Calculated properties

According to r²SCAN+rVV10, a free-standing (110) film of 4 cation layers cut from polar orthorhombic (Pmn21) HfO2 (indexed on a 3.4 × 5.1 × 3.8 Å cell, bare) (remark: the same calculation in HSE06 missed its lab check; the k-mesh can miss a band edge) has an E_vac − E_VBM(bulk) averaged over both surfaces of 7.17 eV.